Q: What does ωB97M-V/SMD//B3LYP-D4 give for the aqueous cleavage of the Si-Si bond of Si(SiH3)F2-SiH3 (a cluster model of silicon) by OH⁻ (6 further explicit waters, etchant at 1 mol/L, associative path) (remark: this method missed its lab check; the vibrations don't confirm a saddle)?
A: The Gibbs energy barrier at 25 °C (largest rise from the reactants or any minimum reached first) is 41.1 kJ/mol and the log10 of the Eyring rate per bond in s⁻¹ (25 °C, 1 mol/L of etchant) is 5.6.

Task: estimate the ωB97M-V/SMD//B3LYP-D4 result for the breaking of the Al-As bond in a cluster model of AlAs, AlCl2(H2O)-AsH2, on reaction with H3PO4 in the aqueous phase (pathway other than the lowest located, new ligand first coordinates at the metal center, 3 additional waters treated explicitly, 1 molar etchant) (remark: this method missed its lab check; the metal has fewer neighbors than in many solids, so may react far more easily than its film; the metal may hold too few waters; ωB97M-V's barriers on metals are below measured ones).
Answer: Gibbs energy barrier at 25 °C (largest rise from the reactants or any minimum reached first) 55.0 kJ/mol

Task: estimate the ωB97M-V/C-PCM//B3LYP-D4 result for the SiH<sub>3</sub>-SiH<sub>3</sub> + HF reaction in water (Si–Si cleavage, cluster model of Si) (extra explicit waters: 2, etchant: 1 M, mechanism: associative) (remark: this method missed its lab check).
Answer: Gibbs energy barrier at 25 °C (largest rise from the reactants or any minimum reached first) 137.0 kJ/mol and log10 of the Eyring rate per bond in s⁻¹ (25 °C, 1 mol/L of etchant) -11.2

Q: What does LC-ωPBE-D3(BJ)/SMD//B3LYP-D4 give for Si–Ge bond cleavage in Si(OH)<sub>3</sub>-GeH<sub>3</sub> (a cluster model of SiGe) by aqueous F⁻ in the presence of NH<sub>4</sub>⁺ (microsolvated by 3 additional H2O, c(preassociated etchant) = 1 mol/L, associative path) (remark: this method missed its lab check; ωB97M-V's barriers for Ge and SiGe are far above those from measured etch rates)?
A: The Gibbs energy barrier at 25 °C (largest rise from the reactants or any minimum reached first) is 54.9 kJ/mol and the log10 of the Eyring rate per bond in s⁻¹ (25 °C, 1 mol/L of preassociated etchant) is 3.2.

Task: estimate the r²SCAN-D4/SMD//B3LYP-D4 result for the breaking of the Nb-O bond in a cluster model of Nb2O5, NbO(OH)2-ONbO(OH)2, by aqueous H2O2 along a pathway that preserves the latter's O-O bond (plus 3 explicit H2O, etchant conc. 1 M, route beginning with attachment of the incoming group to the metal) (remark: this method missed its lab check; another path, with a much lower barrier, may be taken instead; rough, as its top isn't a saddle; the metal has fewer neighbors than in many solids, so may react far more easily than its film; the metal may hold too few waters; ωB97M-V's barriers on metals are below measured ones; forms with a further bridge, which can be much lower, were left out).
Answer: Gibbs energy barrier at 25 °C (largest rise from the reactants or any minimum reached first) 34.2 kJ/mol and log10 of the Eyring rate per bond in s⁻¹ (25 °C, 1 mol/L of etchant) 6.8

Task: estimate the LC-ωPBE-D3(BJ)/SMD//B3LYP-D4 result for HF-mediated Ga–O bond scission in the Ga<sub>2</sub>O<sub>3</sub> model cluster GaF<sub>2</sub>(H<sub>2</sub>O)-OGa(OH)<sub>2</sub>(H<sub>2</sub>O) in water (with 3 extra explicit water molecules and 1 M etchant, route where the new group first attaches to the metal) (remark: this method missed its lab check; the metal has fewer neighbors than in many solids, so may react far more easily than its film; the metal may hold too few waters; ωB97M-V's barriers on metals are below measured ones; forms with a further bridge, which can be much lower, were left out).
Answer: Gibbs energy barrier at 25 °C (largest rise from the reactants or any minimum reached first) 36.7 kJ/mol and log10 of the Eyring rate per bond in s⁻¹ (25 °C, 1 mol/L of etchant) 6.4

Q: What does LC-ωPBE-D3(BJ)/SMD//B3LYP-D4 give for HF<sub>2</sub>⁻-mediated Ti–O bond scission in the TiO<sub>2</sub> model cluster Ti(OH)<sub>3</sub>-OTi(OH)<sub>3</sub> in water (1 further explicit water, [etchant] = 1 M, path with the metal binding the incoming group first) (remark: this method missed its lab check; the metal has fewer neighbors than in many solids, so may react far more easily than its film; the metal may hold too few waters; with so few waters the barrier may be far off; ωB97M-V's barriers on metals are below measured ones; forms with a further bridge, which can be much lower, were left out)?
A: The Gibbs energy barrier at 25 °C (largest rise from the reactants or any minimum reached first) is 43.4 kJ/mol and the log10 of the Eyring rate per bond in s⁻¹ (25 °C, 1 mol/L of etchant) is 5.2.

Q: What does PBE0-D3(BJ)/SMD//B3LYP-D4 give for the reaction of the SiGe model cluster GeH(SiH<sub>3</sub>)<sub>2</sub>-SiH<sub>3</sub> with OH⁻ and N(CH<sub>3</sub>)<sub>4</sub>⁺ in water that breaks the Ge–Si bond (3 more waters included explicitly, 1 mol dm⁻³ etchant with its components already associated, proceeds directly with no adduct) (remark: this method missed its lab check; ωB97M-V's barriers for Ge and SiGe are far above those from measured etch rates)?
A: The Gibbs energy barrier at 25 °C (largest rise from the reactants or any minimum reached first) is 115.9 kJ/mol and the log10 of the Eyring rate per bond in s⁻¹ (25 °C, 1 mol/L of preassociated etchant) is -7.5.

Task: estimate the LC-ωPBE-D3(BJ)/SMD//B3LYP-D4 result for the aqueous cleavage of the Sc-O bond of Sc(OH)F(H2O)-OSc(OH)2(H2O) (a cluster model of Sc2O3) by HCl (3 further explicit waters, etchant at 1 mol/L, its parts already together, an alternative to the lowest path found, a path on which the metal first binds the new group) (remark: this method missed its lab check; the metal has fewer neighbors than in many solids, so may react far more easily than its film; the metal may hold too few waters; ωB97M-V's barriers on metals are below measured ones; forms with a further bridge, which can be much lower, were left out).
Answer: Gibbs energy barrier at 25 °C (largest rise from the reactants or any minimum reached first) 53.8 kJ/mol

Q: What does PBE0-D3(BJ)/SMD//B3LYP-D4 give for wet-etch cleavage of the Sn–O linkage of Sn(OH)<sub>3</sub>–OIn(OH)<sub>2</sub>(H<sub>2</sub>O) by OH⁻ in water, a cluster model of an oxide of In, Ga, Zn or Sn such as IGZO or ITO (3 more waters included explicitly, 1 mol dm⁻³ etchant, proceeds by hydrolysis) (remark: this method missed its lab check; the metal has fewer neighbors than in many solids, so may react far more easily than its film; the metal may hold too few waters; ωB97M-V's barriers on metals are below measured ones; forms with a further bridge, which can be much lower, were left out)?
A: The Gibbs energy barrier at 25 °C (largest rise from the reactants or any minimum reached first) is 40.1 kJ/mol and the log10 of the Eyring rate per bond in s⁻¹ (25 °C, 1 mol/L of etchant) is 5.8.

Task: estimate the LC-ωPBE-D3(BJ)/SMD//B3LYP-D4 result for OH⁻-mediated Zr–O bond scission in the ZrO<sub>2</sub> model cluster Zr(OH)<sub>3</sub>-OZr(OH)<sub>3</sub> in water (6 more waters included explicitly, 1 mol dm⁻³ etchant, proceeds by hydrolysis) (remark: this method missed its lab check; the metal has fewer neighbors than in many solids, so may react far more easily than its film; the metal may hold too few waters; ωB97M-V's barriers on metals are below measured ones; forms with a further bridge, which can be much lower, were left out).
Answer: Gibbs energy barrier at 25 °C (largest rise from the reactants or any minimum reached first) 44.3 kJ/mol and log10 of the Eyring rate per bond in s⁻¹ (25 °C, 1 mol/L of etchant) 5.0

Task: estimate the ωB97M-V/SMD//B3LYP-D4 result for the aqueous cleavage of the Si-Si bond of SiF3-Si(OH)3 (a cluster model of silicon) by OH⁻ (3 further explicit waters, etchant at 1 mol/L, an alternative to the lowest path found, associative path) (remark: this method missed its lab check; the vibrations don't confirm a saddle).
Answer: Gibbs energy barrier at 25 °C (largest rise from the reactants or any minimum reached first) 92.0 kJ/mol